First-principles data

When Fe2Pd8Sb (space group C2/m) is calculated with r2SCAN meta-GGA, the volume is 15 Å³/atom.
We ran SevenNet-0 (machine-learned potential) on neutral antisite nickel on the palladium sublattice in tetragonal NiPdPtFe (space group #119) (32-atom supercell, referenced to the pure elements) and found that its defect formation energy is 0.3 eV.
When a silver dopant on an indium site in orthorhombic AlInZnZr (space group #47) (substituted fraction x = 1/8) is calculated with r2SCAN meta-GGA, the lattice constant a is 4.115 Å, the lattice constant b is 4.166 Å, the lattice constant c is 4.254 Å, the mean distance from the doped site to its 12 nearest neighbours is 2.901 Å and the change in volume per atom is -0.559 %.
We ran MACE-MPA-0 (machine-learned potential) on a (001)-oriented surface of monoclinic Rh<sub>2</sub>CrTe<sub>4</sub> (space group #12) (slab thickness = 11.8 Å) and found that its surface energy is 0.8 J/m2.
We ran HISS+SOC on a (10-10)-cut slab of Pt<sub>3</sub>GeBi<sub>5</sub> (with a thickness of about 11 Å, orientation given in the ordered crystal's own axes) (remark: doubtful: this k-mesh is coarse for a metal) and found that its work function is 4.3 eV.
We ran r2SCAN meta-GGA on an arsenic dopant on a sulfur site (next to 1 Ti and 2 Zr) in a sheet of TiZr<sub>3</sub>S<sub>8</sub> (substituted fraction x = 1/24) and found that its calculated widest gap near the Fermi level is 0.727 eV and its calculated gap between filled and empty levels is 0.000 eV.
When a (101)-oriented surface of tetragonal AuLaO (space group #129) (slab thickness = 10.6 Å) is calculated with HSE06 hybrid DFT, the calculated band gap is 0.9 eV.
When a (100)-cut slab of In<sub>3</sub>Y<sub>4</sub>Mg (approx. thickness: 10 Å, orientation: {110} (parent cubic basis), substitution: Hg for outermost In) is calculated with HSE06 hybrid DFT, the density of states within about 0.2 eV of the Fermi level is 0.636 states/eV per atom.
When the (100) surface of Pt7Ga2Sn (space group I4/mmm) (4.0 Å film) is calculated with mBEEF (remark: doubtful: it includes the strain energy of another functional's geometry), the surface energy is 1.6 J/m2.
When tetragonal Pd<sub>4</sub>Sr<sub>2</sub>P<sub>3</sub>Sb (space group #115) is calculated with r2SCAN meta-GGA, the lattice constant a is 4.345 Å and the lattice constant c is 10.27 Å.
When tetragonal Mo<sub>2</sub>W<sub>4</sub>Nb<sub>3</sub>Ta<sub>3</sub> (space group #139) is calculated with BLYP (remark: doubtful: it includes the strain energy of another functional's geometry), the energy of formation is -0.1 eV/atom.
We ran DFT (PBEsol) on a (010)-oriented surface of orthorhombic NbScP (space group #62) (slab thickness = 3.5 Å) and found that its density of states within about 0.2 eV of the Fermi level is 0.977 states/eV per atom.
When a manganese dopant on a vanadium site in trigonal MoVTa<sub>2</sub>C<sub>2</sub> (space group #156) (substituted fraction x = 1/4) is calculated with HSE06 hybrid DFT (remark: doubtful: a missing or small moment may come from starting with too little spin, or none), the substitution energy is 3.4 eV.
We ran SCAN on a freestanding sheet of monoclinic Bi<sub>2</sub>Sb<sub>2</sub>STe<sub>5</sub> (space group #8) (2L) and found that its electron affinity is 4.5 eV.
We ran optPBE-vdW on a tellurium dopant on a phosphorus site (next to 4 Al) in hexagonal Al<sub>2</sub>GaP<sub>3</sub> (space group #186) (substituted fraction x = 1/18) and found that its calculated widest gap near the Fermi level is 1.493 eV and its calculated gap between filled and empty levels is 0.000 eV.
We ran HSE06 hybrid DFT on a (100)-oriented surface of orthorhombic BiSnAu<sub>2</sub> (space group #59) (slab thickness = 6.6 Å) and found that its calculated band gap is 0.0 eV.
When a (001)-oriented surface of tetragonal PdTeI (space group #131) (slab thickness = 11.2 Å) is calculated with HSE06 hybrid DFT, the ionization energy is 5.8 eV.
When monoclinic Zn<sub>2</sub>KCsSbP (space group #12) is calculated with PET-MAD-S 1.6 (machine-learned potential), the bulk modulus is 32 GPa.
We ran HISS+SOC on a germanium dopant on a lead site (3-fold site) in minium (Pb<sub>3</sub>O<sub>4</sub>) (substituted fraction x = 1/12) and found that its calculated widest gap near the Fermi level is 2.005 eV and its calculated gap between filled and empty levels is 2.005 eV. In the lab, undoped Pb3O4 (P42/mbc) shows a band gap of 2.1 eV (diffuse reflectance spectroscopy).
We ran MACE-MPA-0 (machine-learned potential) on orthorhombic AlIn<sub>3</sub>P<sub>2</sub>Sb<sub>2</sub> (space group #35) and found that its energy of formation is -0.2 eV/atom.
We ran PET-OMAD-S (machine-learned potential) on orthorhombic GaInZn<sub>2</sub>Pt<sub>4</sub> (space group #38) and found that its volume is 15 Å³/atom.
We ran HSE06 hybrid DFT on neutral antisite arsenic on the antimony sublattice (site 3 of 5) in rhombohedral Al<sub>6</sub>In<sub>2</sub>As<sub>3</sub>Sb<sub>5</sub> (space group #160) (supercell of 48 atoms) and found that its calculated widest gap near the Fermi level is 0.437 eV and its calculated gap between filled and empty levels is 0.437 eV.
We ran HSE12s on tetragonal Zn<sub>2</sub>SSe (space group #122) and found that its calculated band gap is 2.9 eV.
When a scandium dopant on an indium site in cubic InPd (space group #221) (substituted fraction x = 1/16) is calculated with AM05 (remark: doubtful: it includes the strain energy of another functional's geometry), the substitution energy is -1.2 eV.